crystal & system & theory & remark & activation energy relative to the separately adsorbed reactants [eV] \\
\hline
reaction Ru(cymene)(chd)* + O* → Ru(cyclo[CH2CHCHCHCHCH])(cymene)* + OH* on Ru(0001) precovered with 5.0 O per nm² & 1.59 nm² cell, chd: 1,3-cyclohexadiene, cymene: p-cymene & rev-vdW-DF2 & this method missed its lab check on clean surfaces' barriers & 1.23 \\
conversion of the adsorbates Al(CH3CH(CH2)CH3)3F and RuF4 into the adsorbates Al(CH3CH(CH2)CH3)2F and Ru(CH3CH(CH2)CH3)F4 on RuAl(110) terminated by a mixed Al–Ru layer & - & optB88-vdW//rev-vdW-DF2 & the same calculation in rev-vdW-DF2 missed its lab check; the barrier may be too low, as DFT didn't follow the whole path & 0.90 \\
reaction MoH2(EtCp)2* + H* → MoH2(EtCp)* + EtCpH* on Mo(110) precovered with 9.1 H per nm² & 1.75 nm² cell, EtCpH: 1-ethylcyclopentadiene & RPBE//rev-vdW-DF2 & an adsorbate's ring lies on the surface, and has nearly left its metal; the barrier may be too low, as DFT didn't follow the whole path; DFT didn't follow the whole path & 2.97 \\
ZrBr4* + AlCl3* → AlBrCl3* + ZrBr3* on the Al-terminated D023 ZrAl3(110) surface & - & r2SCAN+rVV10//rev-vdW-DF2 & the same calculation in rev-vdW-DF2 missed its lab check; a lower path, on which other bonds change too, may exist; a reactant or product has no intact minimum & 2.40 \\